Simulation summary

rhombohedral Ge3Te4 (#166), on the lattice of Sn3Te4; rVV10; DOS near E_F (about ±0.2 eV) 0.938 states/eV per atom
Zr2SnSe3Te3 (P3m1), on the lattice of Zr2TiSe3Te3; DFT-HSE06; DOS near E_F (about ±0.2 eV) 0.205 states/eV per atom
Sc3GaO (Pm-3m); DFT-HSE06; DOS near E_F (about ±0.2 eV) 0.475 states/eV per atom
tetragonal PtAgCuAl (#131); optB88-vdW; DOS near E_F (about ±0.2 eV) 0.406 states/eV per atom